Computed values

Compound	Space group	Case	Functional	Remark	Mass-weighted displacement ΔQ between the charge states (+1/0) [amu^½ Å]	Largest displacement of an atom between the charge states (+1/0) [Å]
quartz (silicon dioxide)	P3$_2$21, trigonal	complex formed by a Zr-for-Si substitution and the O self-interstitial, net spin 1 μB at charge +1 and 0 μB at charge 0	DFT (r2SCAN)	it has rearranged away from the named sites	12.45	1.14